Simulation summary

1. Ag2CuSn in Pmmn, (100) surface, 4.7 Å film: PET-MAD-S 1.6 (machine-learned potential) E_surf 0.76 J/m^2
2. Pd4Se in P-421c, (001) surface, 11.3 Å film: r²SCAN+rVV10 (remark: doubtful: it includes the strain energy of another functional's geometry) E_surf 1.56 J/m^2
3. Br₂Cs₂I₄Sn in No. 44, (110)-oriented surface, 6.9 Å thick film: MACE-MPA-0 (machine-learned potential) E_surf 0.04 J/m^2
4. niobium monophosphide in No. 109, (110)-oriented surface, 3.5 Å thick film: GGA-PBEsol E_surf 2.42 J/m^2